Calculated properties

Crystal & Case & Theory & Remark & Net s spin on the atom (in its PAW sphere) [electrons] & Net p spin on the atom (in its PAW sphere) [electrons] & Net d spin on the atom (in its PAW sphere) [electrons] \\
\hline
a-InGaZnO4 & Ga atom (neighbours O at 1.86, 1.90, 1.91 and 1.94 Å; nearest metal Zn at 2.94 Å; 2.05 Å from the defect) at an O vacancy (charge +1; the missing O was bonded to 2 In and 2 Ga; nearest metals In at 2.0 Å, Ga at 2.1 Å, Ga at 2.3 Å, In at 2.6 Å and Zn at 2.9 Å) & HSE06 on r2SCAN geometries & a learned potential made the glass; it may ionize in a larger cell; this form is never the stable one in HSE06 & 0.015 & 0.024 & 0.015 \\